Computed values

RPBE run on Si substituting for Al at the Σ7 (321)[-111] symmetric tilt grain boundary in CsCl-type RuAl, 1.0 solute atoms per nm² (remark: not checked against measurements) finished: ΔE_seg, most stable site, referenced to the like site in bulk RuAl (negative for binding) = -0.25 eV